When an O vacancy holding one H in amorphous InGaZnO4 of low density (5.24 g/cm³) (charge 0, with H bonded to Zn at 1.68 Å, Ga at 1.69 Å, and 2.33 Å from the nearest O) is calculated with DFT (r2SCAN) (remark: a learned potential made the glass), the QB(H) is -0.44 e.

We ran DFT (r2SCAN) on H_O in a-GaZnO (Ga:Zn = 1:5) (charge state 0, H bonded to two Zn atoms (1.68 and 1.68 Å), closest O 2.83 Å away from H) (remark: a learned potential made the glass) and found that its QB(H) is -0.45 e.